First-principles data

UOIBr [Pc] was studied in r²SCAN+rVV10, where its magnitude of the spin contribution to the uranium magnetic moment in the presence of SOC equals 1.47 μB and its net μ_spin (SOC) equals 1.88 μB per formula unit.